Simulation summary

crystal, symmetry, case, functional, result
Mg(AsF6)2, P-1, -, r2SCAN+rVV10, computed monolayer bandgap Eg 6.32 eV; computed monolayer direct band gap 6.33 eV
(010) Cu1 Ge2 Pr1 surface, "Cmcm, #63", "top layer Cu, then 2 Ge", r2SCAN, electron work function 4.40 eV
B2 O4 Pd1, "I-42d, #122", H_i center, r2SCAN with HSE06 band edges, "zero-phonon transition energy for hole capture by the q = 0 defect 2.00 eV; relaxation energy E_rel (hole capture, initial charge 0) 1.39 eV"
olivine-type Ca2SiSe4, -, "Co_Ca center, site 4a at 0 0 0", HSE06, donor level (+1/0) above Ev 0.27 eV; donor level (+1/0) below Ec 3.19 eV; acceptor level (0/-1) above Ev 2.71 eV; acceptor level (0/-1) below Ec 0.74 eV